DFT results

Compound & Space group & Case & Functional & Remark & Surface energy σ [J m-2] \\
\hline
rhombohedral Co$_{2}$CuSn$_{4}$(10$\bar{1}$1) & R$\bar{3}$m, no. 166 & 10.5 Å thin film & vdW-DF3-opt1 & doubtful: it includes the strain energy of another functional's geometry & 1.2 \\